With PBEsol, we obtain for a substitutional C impurity at the N site (CN) in ordered Sc0.25In0.75N in P-43m, cubic (1 out of 16) a substitution energy of 3.7 eV.
Calculations on the (11-20) facet of In2GaN3 in P3m1, trigonal (3.4 Å thick film) with PBEsol yield an IP of 5.5 eV.
With PBE, we obtain for a neutral vacancy on the Cu sublattice (VCu) in Li2CuS2 in Pmm2, orthorhombic (30 atoms/cell) a mean outward displacement of first-shell atoms from the defect site of 0.328 Å and a maximum host-atom displacement of 0.387 Å.
Calculations on Se2S in C2, monoclinic with PBE+D3(BJ) yield an atomic volume of 24 A^3/atom.
Calculations on Ga3AlAs2PSb in Pm with PBE yield a mean interatomic distance between arsenic and its 4 nearest neighbouring atoms of 2.508 Å and a mean interatomic distance between phosphorus and its 4 nearest neighbouring atoms of 2.434 Å.
Calculations on PdPt3Ge2Si2 in Pm, monoclinic with PBEsol yield a mean interatomic distance between palladium and its 10 nearest neighbouring atoms of 2.699 Å and a mean interatomic distance between platinum and its 10 nearest neighbouring atoms of 2.700 Å.
With HSE06@PBE, we obtain for a thin film exposing the (110) face of GaAs (~8 Å thick) a theoretical minimum vertical band gap of 1.968 eV.
With PBEsol, we obtain for a substitutional O impurity at the N site (ON) in willemite-II Si3N4 in I-43d, cubic (12.5% O substitution) a lattice parameter a of 6.489 Å, a mean dopant-site bond length (CN = 3) of 1.813 Å and a per-atom volume change ΔV/V_0 of 1.456 %.
With PBEsol, we obtain for a neutral vacancy on the Ba sublattice (VBa) in cubic BaZrO3 in Pm-3m, cubic (40-atom host supercell, chemical potentials taken from the elemental phases) a defect formation enthalpy ΔH_f of 8.7 eV.
Calculations on Li9Sb2As in Cmcm with PBEsol yield a direction-averaged hole mass m_h (harmonic mean) of 0.445 m₀ and an excess enthalpy over a mechanical mixture of P63/mmc Li3Sb and P63/mmc Li3As of 7.477 meV/atom.
Calculations on a neutral vacancy on the Te sublattice (VTe) (site 3 of 3) in SnGe2Te3 in Cm, monoclinic (24 atoms/cell) with PBE yield a mean outward displacement of first-shell atoms from the defect site of -0.147 Å and a maximum host-atom displacement of 0.493 Å.
Calculations on a neutral In vacancy (next to 3 Pb) in Sr2In2GaPb in P3m1 (24-atom cell, from the pure elements) with PBE yield a defect formation enthalpy ΔH_f of 0.3 eV.